| formula | space group | theory | remark | ΔE_mix vs. P4/mmm Ni4AgCuSn2 and P4/mmm Ni4AgCuSb2 [meV atom⁻¹] |
|---|---|---|---|---|
| Ni4AgCuSnSb | I-4m2 | LDA | doubtful: the cell and its end members may not have kept one structure | -6.632 |